Crystal & System & Method & Remark & Result \\
\hline
amorphous Ga-Zn-O with Ga:Zn = 1:5 & Zn atom (bonded to 4 O; 3.50 Å from the defect) at an O vacancy holding two H (charge +2; as one H on metal and a hydroxyl; the missing O was bonded to 4 Zn; nearest metals Zn at 1.9 Å, Zn at 2.0 Å, Zn at 2.4 Å, Zn at 2.7 Å and Zn at 3.5 Å) & r2SCAN & such values missed their lab check; a learned potential made the glass; the sign means little, as η is near 1 & nuclear quadrupole coupling constant C_Q of ⁶⁷Zn -13.9 MHz; η (EFG) 0.91 \\
amorphous In-Zn-O with In:Zn = 1:2 & Zn atom (bonded to 4 O; 3.51 Å from the defect) at interstitial H (charge -1; as H on metal; nearest metals Zn at 1.6 Å, Zn at 1.7 Å, In at 2.8 Å, Zn at 2.8 Å and Zn at 3.3 Å) & HSE06 on r2SCAN geometries & such values missed their lab check; a learned potential made the glass; usually not the lowest form at this charge & nuclear quadrupole coupling constant C_Q of ⁶⁷Zn 17.7 MHz \\
amorphous In-Zn-O with In:Zn = 1:3 & Zn atom (neighbours O at 1.95, 2.00, 2.14 and 2.19 Å; H at 1.65 Å; nearest metal Zn at 2.79 Å; 1.65 Å from the defect) at interstitial H (charge -1; as H on metal; nearest metals Zn at 1.7 Å, Zn at 1.8 Å, Zn at 2.4 Å, Zn at 3.0 Å and Zn at 3.3 Å) & LAK on r2SCAN geometries & such values missed their lab check; a learned potential made the glass; it may ionize in a larger cell; usually not the lowest form at this charge & nuclear quadrupole coupling constant C_Q of ⁶⁷Zn 8.3 MHz; η (EFG) 0.53 \\
amorphous Ga-Zn-O with Ga:Zn = 1:1 & Zn atom (bonded to 4 O; 3.16 Å from the defect) at interstitial H (charge -1; as a hydroxyl; nearest metals Zn at 2.5 Å, Zn at 2.6 Å, Zn at 3.0 Å, Ga at 3.0 Å and Zn at 3.2 Å) & HSE06 on r2SCAN geometries & such values missed their lab check; a learned potential made the glass; metals trap two of the electrons & nuclear quadrupole coupling constant C_Q of ⁶⁷Zn 25.3 MHz \\
amorphous In-Ga-Zn oxide (In:Ga:Zn = 3:2:1) & Zn atom (bonded to 5 O; 3.12 Å from the defect) at interstitial H (charge -1; as H on metal; nearest metals Zn at 1.7 Å, Zn at 1.8 Å, Ga at 3.1 Å, Zn at 3.1 Å and Ga at 3.2 Å) & HSE06 on r2SCAN geometries & such values missed their lab check; a learned potential made the glass; usually not the lowest form at this charge & nuclear quadrupole coupling constant C_Q of ⁶⁷Zn -7.7 MHz \\
amorphous In-Zn-O with In:Zn = 2:1 & Zn atom (bonded to 4 O; 2.60 Å from the defect) at interstitial H (charge -1; as a hydroxyl; nearest metals Zn at 2.4 Å, Zn at 2.6 Å, In at 2.7 Å, In at 2.8 Å and In at 2.8 Å) & HSE06 on r2SCAN geometries & such values missed their lab check; a learned potential made the glass; it may ionize in a larger cell; metals trap two of the electrons, and in HSE06 such forms are almost never as stable as charge +1 & nuclear quadrupole coupling constant C_Q of ⁶⁷Zn -23.0 MHz \\
a-InGaZnO (In:Ga:Zn = 2:1:3) & Zn atom (bonded to 4 O; 3.54 Å from the defect) at an O vacancy (charge +2; the missing O was bonded to 1 Ga and 3 Zn; nearest metals Zn at 2.3 Å, Zn at 2.4 Å, Zn at 2.6 Å, Ga at 3.0 Å and Zn at 3.4 Å) & r2SCAN & such values missed their lab check; a learned potential made the glass & nuclear quadrupole coupling constant C_Q of ⁶⁷Zn 20.0 MHz; η (EFG) 0.30 \\
amorphous In-Ga-Zn oxide (In:Ga:Zn = 1:1:2) & Zn atom (bonded to 4 O at 1.89 to 2.06 Å), defect-free, quenched sample 8 & HSE06 on r2SCAN geometries & such values missed their lab check; a learned potential made the glass & nuclear quadrupole coupling constant C_Q of ⁶⁷Zn 27.1 MHz \\
amorphous Ga-Zn oxide (Ga:Zn = 1:2) & Zn atom (bonded to 4 O; 2.72 Å from the defect) at an O vacancy (charge +2; the missing O was bonded to 2 Ga and 2 Zn; nearest metals Zn at 2.1 Å, Ga at 2.5 Å, Ga at 2.6 Å, Ga at 2.6 Å and Zn at 2.7 Å) & r2SCAN & such values missed their lab check; a learned potential made the glass & nuclear quadrupole coupling constant C_Q of ⁶⁷Zn 40.1 MHz; η (EFG) 0.19 \\
amorphous Ga-Zn oxide (Ga:Zn = 2:1) & Zn atom (with a share of the trapped electrons; neighbours O at 1.99, 2.03 and 2.10 Å; nearest metal Ga at 2.46 Å; 1.85 Å from the defect) at an O vacancy with one H 2.2 Å away (charge -1; as H on metal; the missing O was bonded to 2 Ga and 1 Zn; the metals nearest to the vacant site are Ga at 1.2 Å, Zn at 1.9 Å, Ga at 2.4 Å, Ga at 2.7 Å and Zn at 3.1 Å) & LAK on r2SCAN geometries & such values missed their lab check; a learned potential made the glass; metals trap two of the electrons & nuclear quadrupole coupling constant C_Q of ⁶⁷Zn 20.1 MHz; η (EFG) 0.22 \\
a-InGaZnO (In:Ga:Zn = 2:1:2) & Zn atom (bonded to 5 O; 2.53 Å from the defect) at interstitial H (charge +1; as a hydroxyl; nearest metals Zn at 2.5 Å, Zn at 2.6 Å, In at 2.8 Å, In at 2.8 Å and In at 3.2 Å) & LAK on r2SCAN geometries & such values missed their lab check; a learned potential made the glass; includes a lasting rearrangement of the glass & nuclear quadrupole coupling constant C_Q of ⁶⁷Zn -13.3 MHz \\
amorphous In-Ga-Zn oxide (In:Ga:Zn = 5:1:3) & Zn atom (bonded to 4 O at 1.84 to 2.05 Å), defect-free, quenched sample 6 & r2SCAN & such values missed their lab check; a learned potential made the glass & nuclear quadrupole coupling constant C_Q of ⁶⁷Zn -26.2 MHz; η (EFG) 0.89 \\
amorphous InGaZnO4 & Zn atom (bonded to 5 O; 3.26 Å from the defect) at an O vacancy with one H 2.3 Å away (charge +1; as H on metal; the missing O was bonded to 1 In, 1 Ga and 2 Zn; the metals nearest to the vacant site are Ga at 2.0 Å, Zn at 2.2 Å, Zn at 2.4 Å, In at 3.0 Å and Ga at 3.1 Å) & LAK on r2SCAN geometries & such values missed their lab check; a learned potential made the glass & nuclear quadrupole coupling constant C_Q of ⁶⁷Zn 16.4 MHz \\
amorphous In-Zn-O with In:Zn = 1:5 & Zn atom (bonded to 4 O; 3.96 Å from the defect) at interstitial H (charge +1; as a hydroxyl; nearest metals Zn at 2.3 Å, Zn at 2.4 Å, Zn at 2.5 Å, Zn at 2.5 Å and Zn at 2.8 Å) & r2SCAN & such values missed their lab check; a learned potential made the glass & nuclear quadrupole coupling constant C_Q of ⁶⁷Zn 23.0 MHz; η (EFG) 0.14 \\
amorphous In-Ga-Zn oxide (In:Ga:Zn = 5:1:6) & Zn atom (bonded to 4 O at 1.88 to 2.02 Å), defect-free, quenched sample 6 & r2SCAN & such values missed their lab check; a learned potential made the glass & nuclear quadrupole coupling constant C_Q of ⁶⁷Zn 24.5 MHz; η (EFG) 0.42 \\
amorphous In-Ga-Zn oxide (In:Ga:Zn = 3:1:1) & Zn atom (bonded to 4 O; 2.84 Å from the defect) at an O vacancy with one H 2.9 Å away (charge -1; as H on metal; the missing O was bonded to 2 In, 1 Ga and 1 Zn; the metals nearest to the vacant site are In at 1.4 Å, Ga at 1.7 Å, In at 2.5 Å, Zn at 2.5 Å and In at 3.6 Å) & r2SCAN & such values missed their lab check; a learned potential made the glass; metals trap two of the electrons, and in HSE06 such forms are almost never as stable as charge +1 & nuclear quadrupole coupling constant C_Q of ⁶⁷Zn -25.9 MHz; η (EFG) 0.87 \\
amorphous In-Zn oxide (In:Zn = 1:1) & Zn atom (bonded to 4 O; to 5 O without the defect; 2.55 Å from the defect) at an O vacancy (charge 0; the missing O was bonded to 2 In and 2 Zn; nearest metals In at 1.7 Å, In at 2.0 Å, Zn at 2.1 Å, Zn at 2.5 Å and In at 3.6 Å) & r2SCAN & such values missed their lab check; a learned potential made the glass & nuclear quadrupole coupling constant C_Q of ⁶⁷Zn 18.6 MHz; η (EFG) 0.71 \\
amorphous Ga-Zn-O with Ga:Zn = 5:1 & Zn atom (bonded to 4 O; 3.51 Å from the defect) at interstitial H (charge -1; as H on metal; nearest metals Ga at 1.6 Å, Ga at 2.3 Å, Ga at 2.6 Å, Ga at 3.0 Å and Ga at 3.2 Å) & HSE06 on r2SCAN geometries & such values missed their lab check; a learned potential made the glass; usually not the lowest form at this charge & nuclear quadrupole coupling constant C_Q of ⁶⁷Zn -5.4 MHz \\
a-InGaZnO (In:Ga:Zn = 3:1:2) & Zn atom (bonded to 4 O; 3.99 Å from the defect) at interstitial H (charge -1; as a hydroxyl; nearest metals Zn at 2.4 Å, Zn at 2.5 Å, Ga at 2.9 Å, Ga at 3.2 Å and In at 3.3 Å) & r2SCAN & such values missed their lab check; a learned potential made the glass; it may ionize in a larger cell; metals trap two of the electrons, and in HSE06 such forms are almost never as stable as charge +1; includes a lasting rearrangement of the glass; the sign means little, as η is near 1 & nuclear quadrupole coupling constant C_Q of ⁶⁷Zn -18.4 MHz; η (EFG) 0.92 \\
a-InGaZnO (In:Ga:Zn = 1:3:6) & Zn atom (bonded to 4 O; to 5 O without the defect; 3.28 Å from the defect) at an O vacancy with one H 2.3 Å away (charge -1; as H on metal; the missing O was bonded to 1 Ga and 3 Zn; the metals nearest to the vacant site are Ga at 1.5 Å, Zn at 1.7 Å, Zn at 1.7 Å, Zn at 2.6 Å and In at 3.4 Å) & LAK on r2SCAN geometries & such values missed their lab check; a learned potential made the glass; metals trap two of the electrons, and in HSE06 such forms are almost never as stable as charge +1 & nuclear quadrupole coupling constant C_Q of ⁶⁷Zn 47.2 MHz \\
a-InGaZnO (In:Ga:Zn = 1:1:4) & Zn atom (bonded to 5 O; to 4 O without the defect; 2.66 Å from the defect) at interstitial H (charge -1; as a hydroxyl; nearest metals Zn at 2.3 Å, Zn at 2.7 Å, Zn at 2.7 Å, Ga at 2.8 Å and In at 2.8 Å) & r2SCAN & such values missed their lab check; a learned potential made the glass; metals trap two of the electrons, and in HSE06 such forms are almost never as stable as charge +1; includes a lasting rearrangement of the glass; the sign means little, as η is near 1 & nuclear quadrupole coupling constant C_Q of ⁶⁷Zn -9.6 MHz; η (EFG) 0.97 \\